Calculated properties

Task: estimate the r2SCAN+rVV10 result for monoclinic MgCs2Br4 (space group P21/m, monoclinic).
Answer: electron mass (at 18° from [10−1]) 0.36 m_e, electron mass (along b) 0.37 m_e and electron mass (at 3° from [101]) 0.38 m_e

Task: estimate the r²SCAN result for hexagonal Rh6BaGe4 (space group P-6m2, hexagonal).
Answer: elastic constant (C11) 261 GPa, elastic constant (C12) 111 GPa, elastic constant (C13) 133 GPa, elastic constant (C33) 245 GPa and elastic constant (C44) 85.9 GPa

Task: estimate the r²SCAN result for monoclinic SnInNb3 (space group P21/m, monoclinic).
Answer: states at Fermi level with spin-orbit coupling 0.48 per eV per atom

Task: estimate the r²SCAN result for orthorhombic NiTaSi (space group Pnma, orthorhombic).
Answer: unscreened plasma energy of free electrons 2.72 eV, least unscreened plasma energy over polarisations 2.33 eV, lowest plasmon 21.34 eV, sunlight absorbed by an opaque piece 48 %, daylight through a 10 nm film 23 % and width of hyperbolic range 0.00 eV